{"formula": "the reaction MoN(CO)2* → Mo(CO)2* + N* on Mo/N-terminated β-Mo2N(001)", "xc": "harmonic transition-state theory on rev-vdW-DF2", "remark": "this method missed its lab check on barriers; the barrier may be far too high, as the path may not begin at the reactant's lowest pose", "log10 of the forward rate constant in s⁻¹ at 200 °C": 4.8, "log10 of the forward rate constant in s⁻¹ at 300 °C": 6.3, "log10 of the forward rate constant in s⁻¹ at 400 °C": 7.2}
{"formula": "reaction Ru(PhEt)(chd)* → Ru(cyclo[C(CHCH3)CHCHCHCHCH])(chd)* + H* on Ru(0001)", "case": "PhEt: ethylbenzene, chd: 1,3-cyclohexadiene", "xc": "harmonic transition-state theory on r2SCAN+rVV10//rev-vdW-DF2", "remark": "the same calculation in rev-vdW-DF2 missed its lab check on barriers", "log10 of the forward rate constant in s⁻¹ at 200 °C": 11.3, "log10 of the forward rate constant in s⁻¹ at 300 °C": 11.7, "log10 of the forward rate constant in s⁻¹ at 400 °C": 11.9, "base-10 logarithm of the per-site reverse rate constant in s⁻¹ at 300 °C and unit coverages": -14.8, "log10 of the reaction probability per incident gas molecule at 300 °C": 0.0}
{"formula": "reaction Hf(N(CH3)2)N* → HfN* + N(CH3)2* on Hf/N-terminated HfN(100)", "xc": "harmonic transition-state theory on optB88-vdW//rev-vdW-DF2", "remark": "the same calculation in rev-vdW-DF2 missed its lab check on barriers; the program warned about an electronic state", "log10 of the forward rate constant in s⁻¹ at 200 °C": 3.6, "log10 of the forward rate constant in s⁻¹ at 300 °C": 5.2, "log10 of the forward rate constant in s⁻¹ at 400 °C": 6.3, "base-10 logarithm of the per-site reverse rate constant in s⁻¹ at 300 °C and unit coverages": 8.2}
{"formula": "the reaction N(CH3)2* → CH3NCH2* + H* on Cu(111)", "xc": "harmonic transition-state theory on r2SCAN+rVV10//rev-vdW-DF2", "remark": "the same calculation in rev-vdW-DF2 missed its lab check on barriers", "log10 of the forward rate constant in s⁻¹ at 200 °C": 4.1, "log10 of the forward rate constant in s⁻¹ at 300 °C": 5.8, "log10 of the forward rate constant in s⁻¹ at 400 °C": 7.0, "base-10 logarithm of the per-site reverse rate constant in s⁻¹ at 300 °C and unit coverages": 5.7}
{"formula": "CH3CHCHCH2(a) → CH2CHCHCH2(a) + H(a) on the Mo(110) facet", "xc": "harmonic transition-state theory on rev-vdW-DF2", "remark": "this method missed its lab check on barriers", "log10 of the forward rate constant in s⁻¹ at 200 °C": 10.8, "log10 of the forward rate constant in s⁻¹ at 300 °C": 11.2, "log10 of the forward rate constant in s⁻¹ at 400 °C": 11.6, "base-10 logarithm of the per-site reverse rate constant in s⁻¹ at 300 °C and unit coverages": 5.7}
{"formula": "elementary step cyclo[C(CCH)CCHCHCH]* → cyclo[C(CC)CCHCHCH]* + H* on the Al/Ni-terminated NiAl(110) surface", "xc": "harmonic transition-state theory on RPBE//rev-vdW-DF2", "log10 of the forward rate constant in s⁻¹ at 200 °C": 2.5, "log10 of the forward rate constant in s⁻¹ at 300 °C": 4.3, "log10 of the forward rate constant in s⁻¹ at 400 °C": 5.7, "base-10 logarithm of the per-site reverse rate constant in s⁻¹ at 300 °C and unit coverages": 6.2}
{"formula": "RhCl3 + Zn → RhCl2 + ZnCl reaction with all species adsorbed on Rh(111)", "xc": "harmonic transition-state theory on r2SCAN+rVV10//rev-vdW-DF2", "remark": "the same calculation in rev-vdW-DF2 missed its lab check on barriers; the slab's lower magnetic state isn't used", "log10 of the site-normalized forward rate constant in s⁻¹ at unit coverages, 200 °C": 12.0, "log10 of the site-normalized forward rate constant in s⁻¹ at unit coverages, 300 °C": 12.1, "log10 of the site-normalized forward rate constant in s⁻¹ at unit coverages, 400 °C": 12.2, "base-10 logarithm of the per-site reverse rate constant in s⁻¹ at 300 °C and unit coverages": 10.2}
{"formula": "dissociation of adsorbed cyclo[CCH2CH2CHCHCH2CH2CH] into cyclo[CCH2CH2CHCCH2CH2CH]* and H* on Ir(111)", "xc": "harmonic transition-state theory on r2SCAN+rVV10//rev-vdW-DF2", "remark": "the same calculation in rev-vdW-DF2 missed its lab check on barriers", "log10 of the forward rate constant in s⁻¹ at 200 °C": 13.0, "log10 of the forward rate constant in s⁻¹ at 300 °C": 13.1, "log10 of the forward rate constant in s⁻¹ at 400 °C": 13.1, "base-10 logarithm of the per-site reverse rate constant in s⁻¹ at 300 °C and unit coverages": 6.7}
{"formula": "splitting of surface-bound BO into adsorbed boron and oxygen atoms on Al/Co-terminated CoAl(110)", "xc": "harmonic transition-state theory on r2SCAN+rVV10//rev-vdW-DF2", "remark": "the same calculation in rev-vdW-DF2 missed its lab check on barriers; the slab's lower magnetic state isn't used", "log10 of the forward rate constant in s⁻¹ at 200 °C": -3.4, "log10 of the forward rate constant in s⁻¹ at 300 °C": -0.7, "log10 of the forward rate constant in s⁻¹ at 400 °C": 1.2, "base-10 logarithm of the per-site reverse rate constant in s⁻¹ at 300 °C and unit coverages": 5.2}
{"formula": "splitting of chemisorbed SiHCl into adsorbed SiCl and a hydrogen adatom on Si-terminated WSi2(112) with the tetragonal structure", "xc": "harmonic transition-state theory on RPBE//rev-vdW-DF2", "remark": "the barrier may be too low, as DFT didn't follow the whole path", "log10 of the forward rate constant in s⁻¹ at 200 °C": 6.7, "log10 of the forward rate constant in s⁻¹ at 300 °C": 7.8, "log10 of the forward rate constant in s⁻¹ at 400 °C": 8.5, "base-10 logarithm of the per-site reverse rate constant in s⁻¹ at 300 °C and unit coverages": 5.8}
{"formula": "splitting of chemisorbed Al(CH3)ClI into adsorbed Al(CH3)Cl and an iodine adatom on Al-terminated Al3Ta(110)", "xc": "harmonic transition-state theory on r2SCAN+rVV10//rev-vdW-DF2", "remark": "the same calculation in rev-vdW-DF2 missed its lab check on barriers", "log10 of the forward rate constant in s⁻¹ at 200 °C": 8.3, "log10 of the forward rate constant in s⁻¹ at 300 °C": 9.1, "log10 of the forward rate constant in s⁻¹ at 400 °C": 9.6, "base-10 logarithm of the per-site reverse rate constant in s⁻¹ at 300 °C and unit coverages": 11.4, "log10 of the reaction probability per incident gas molecule at 300 °C": 0.0}
{"formula": "the reaction CCHCHCHC* + O* → CCHCCHC* + OH* on Ni(111)", "xc": "harmonic transition-state theory on r2SCAN+rVV10//rev-vdW-DF2", "remark": "the same calculation in rev-vdW-DF2 missed its lab check on barriers; a much lower path may exist", "log10 of the site-normalized forward rate constant in s⁻¹ at unit coverages, 200 °C": -5.4, "log10 of the site-normalized forward rate constant in s⁻¹ at unit coverages, 300 °C": -2.2, "log10 of the site-normalized forward rate constant in s⁻¹ at unit coverages, 400 °C": 0.1, "base-10 logarithm of the per-site reverse rate constant in s⁻¹ at 300 °C and unit coverages": 2.7}
{"formula": "elementary reaction TaNCl2* + H* → TaNCl* + HCl* on ε-TaN(10-11) with N termination", "xc": "harmonic transition-state theory on optB88-vdW//rev-vdW-DF2", "remark": "the same calculation in rev-vdW-DF2 missed its lab check on barriers; only an estimate, as no saddle converged; a reactant or product has no intact minimum", "log10 of the site-normalized forward rate constant in s⁻¹ at unit coverages, 200 °C": -31.3, "log10 of the site-normalized forward rate constant in s⁻¹ at unit coverages, 300 °C": -23.6, "log10 of the site-normalized forward rate constant in s⁻¹ at unit coverages, 400 °C": -18.1}
{"formula": "splitting of chemisorbed CH4 into adsorbed CH3 and a hydrogen adatom on Si-terminated MoSi2(112) with the tetragonal structure", "xc": "harmonic transition-state theory on rev-vdW-DF2", "remark": "this method missed its lab check on barriers", "log10 of the forward rate constant in s⁻¹ at 200 °C": -3.6, "log10 of the forward rate constant in s⁻¹ at 300 °C": -1.2, "log10 of the forward rate constant in s⁻¹ at 400 °C": 0.4, "base-10 logarithm of the per-site reverse rate constant in s⁻¹ at 300 °C and unit coverages": -5.7, "log10 of the reaction probability per incident gas molecule at 300 °C": -12.6}
{"formula": "splitting of chemisorbed SiH3Cl into adsorbed SiH2Cl and a hydrogen adatom on Si-terminated NbSi2(10-12)", "xc": "harmonic transition-state theory on RPBE//rev-vdW-DF2", "log10 of the forward rate constant in s⁻¹ at 200 °C": 13.0, "log10 of the forward rate constant in s⁻¹ at 300 °C": 13.1, "log10 of the forward rate constant in s⁻¹ at 400 °C": 13.1, "base-10 logarithm of the per-site reverse rate constant in s⁻¹ at 300 °C and unit coverages": 9.2, "log10 of the reaction probability per incident gas molecule at 300 °C": -1.8}
{"formula": "bond scission in adsorbed SiH3N(CH3)2 yielding SiH2N(CH3)2* + H* on the Si/Ti-terminated (131) plane of the C54 polymorph of TiSi2 (Miller indices for a < b < c)", "xc": "harmonic transition-state theory on RPBE//rev-vdW-DF2", "log10 of the forward rate constant in s⁻¹ at 200 °C": 13.0, "log10 of the forward rate constant in s⁻¹ at 300 °C": 13.1, "log10 of the forward rate constant in s⁻¹ at 400 °C": 13.1, "base-10 logarithm of the per-site reverse rate constant in s⁻¹ at 300 °C and unit coverages": 7.3, "log10 of the reaction probability per incident gas molecule at 300 °C": -0.3}
{"formula": "scission of surface-bound Ti(NH3)F2 into surface-bound TiF2 and NH3 on the N/Ti termination of TiN(100)", "xc": "harmonic transition-state theory on optB88-vdW//rev-vdW-DF2", "remark": "the same calculation in rev-vdW-DF2 missed its lab check on barriers", "log10 of the forward rate constant in s⁻¹ at 200 °C": 6.7, "log10 of the forward rate constant in s⁻¹ at 300 °C": 7.7, "log10 of the forward rate constant in s⁻¹ at 400 °C": 8.4, "base-10 logarithm of the per-site reverse rate constant in s⁻¹ at 300 °C and unit coverages": 9.3}
{"formula": "reaction Ru(C6H6)(chd)* → Ru(C6H6)* + chd* on Ru/Si-terminated CsCl-type RuSi(110)", "case": "chd: 1,3-cyclohexadiene", "xc": "harmonic transition-state theory on rev-vdW-DF2", "remark": "this method missed its lab check on barriers; only an estimate, as no saddle converged", "log10 of the forward rate constant in s⁻¹ at 200 °C": -18.1, "log10 of the forward rate constant in s⁻¹ at 300 °C": -12.5, "log10 of the forward rate constant in s⁻¹ at 400 °C": -8.6, "base-10 logarithm of the per-site reverse rate constant in s⁻¹ at 300 °C and unit coverages": -30.0, "log10 of the reaction probability per incident gas molecule at 300 °C": -23.1}
{"formula": "*SiF4 → *SiF3 + *F on the Co/Si-terminated CoSi(100) facet", "xc": "harmonic transition-state theory on r2SCAN+rVV10//rev-vdW-DF2", "remark": "the same calculation in rev-vdW-DF2 missed its lab check on barriers; DFT didn't follow the whole path; the slab's lower magnetic state isn't used", "log10 of the forward rate constant in s⁻¹ at 200 °C": 2.2, "log10 of the forward rate constant in s⁻¹ at 300 °C": 3.9, "log10 of the forward rate constant in s⁻¹ at 400 °C": 5.0, "base-10 logarithm of the per-site reverse rate constant in s⁻¹ at 300 °C and unit coverages": -1.4, "log10 of the reaction probability per incident gas molecule at 300 °C": -8.4}
{"formula": "dissociation of adsorbed Co(CH2CHCH2) into Co* and CH2CHCH2* on Co(0001)", "xc": "harmonic transition-state theory on rev-vdW-DF2", "remark": "this method missed its lab check on barriers; no saddle, as the path falls straight to the products", "log10 of the forward rate constant in s⁻¹ at 200 °C": 10.1, "log10 of the forward rate constant in s⁻¹ at 300 °C": 10.5, "log10 of the forward rate constant in s⁻¹ at 400 °C": 10.7, "base-10 logarithm of the per-site reverse rate constant in s⁻¹ at 300 °C and unit coverages": 8.8}
{"formula": "splitting of chemisorbed AlClF2 into adsorbed AlClF and a fluorine adatom on Al-terminated Al3Ti(110)", "xc": "harmonic transition-state theory on rev-vdW-DF2", "remark": "this method missed its lab check on barriers", "log10 of the forward rate constant in s⁻¹ at 200 °C": 6.3, "log10 of the forward rate constant in s⁻¹ at 300 °C": 7.5, "log10 of the forward rate constant in s⁻¹ at 400 °C": 8.3, "base-10 logarithm of the per-site reverse rate constant in s⁻¹ at 300 °C and unit coverages": 11.4, "log10 of the reaction probability per incident gas molecule at 300 °C": 0.0}